Computed values

Compound  Space group  Case  Method  Remark  Result
hexagonal AlC₂Nb₃  No. 194  -  DFT (LDA)  doubtful: it includes the strain energy of another functional's geometry  ΔEf -0.6 eV atom⁻¹
GeSi3O8  Cmmm  +0.5% biaxial strain in the (001) plane  MACE-MPA-0 (machine-learned potential)  -  mean atomic volume 9 Å³/atom
tetragonal Sb₂Se  No. 129  -  PBE+D3(BJ)  -  computed energy band gap 0.0 eV
rhombohedral CuSn  No. 166  -  DFT-PBE  -  average DOS within approximately ±0.2 eV of the Fermi level 0.397 states/eV per atom